Calculated properties

HSE06 predicts that InGeTe2 (space group R-3m) (+1% uniaxial strain along [1-100]) has a theoretical band gap of 0.00 eV. RPA@r2SCAN predicts that Hf<sub>2</sub>TiAl (space group P4/mmm, tetragonal) has a ΔH<sub>f</sub> of -0.21 eV per atom. r2SCAN gives ordered In<sub>0.25</sub>Ga<sub>0.75</sub>P<sub>0.75</sub>Sb<sub>0.25</sub> (space group P3m1, trigonal) (+1.6% equibiaxial strain in (11-20)) a (11-20) out-of-plane strain of -0.967 %. HSE06 predicts that ZnCd<sub>5</sub>S<sub>4</sub>Te<sub>2</sub> (space group P1, triclinic) has an average distance from Cd to its 4 nearest neighbors of 2.649 Å.